Simulation summary

monoclinic Ge2N4Sn in P21/m, monoclinic by PBEsol -> average distance from Sn to its 4 nearest neighbors 2.018 Å
orthorhombic GeO6SnZn2 in Ima2, orthorhombic by PBE -> average distance from Sn to its 4 nearest neighbors 1.960 Å
monoclinic Ge4PbSi2Sn in Cm, monoclinic by PBE -> average distance from Sn to its 4 nearest neighbors 2.673 Å, average distance from Pb to its 4 nearest neighbors 2.731 Å
SnGe2Si21 in Cmm2 by PBE -> average distance from Sn to its 4 nearest neighbors 2.577 Å
monoclinic ordered Sn0.5Ge0.5C in Cm, monoclinic by PBEsol -> average distance from Sn to its 4 nearest neighbors 2.169 Å, average distance from Ge to its 4 nearest neighbors 1.990 Å
orthorhombic ordered Sn0.0625Ge0.0625Si0.875 in Amm2, orthorhombic by PBEsol -> average distance from Sn to its 4 nearest neighbors 2.536 Å
orthorhombic ordered Sn0.5Si0.5 in Imm2, orthorhombic by r2SCAN -> average distance from Sn to its 4 nearest neighbors 2.670 Å
monoclinic BiSbSnTe4 in P2, monoclinic by PBE -> average distance from Sn to its 4 nearest neighbors 3.117 Å
monoclinic GeN8Si2Sn3 in Pm, monoclinic by PBEsol -> average distance from Sn to its 4 nearest neighbors 2.010 Å
SnSi5 in P21/m by r2SCAN -> average distance from Sn to its 4 nearest neighbors 2.569 Å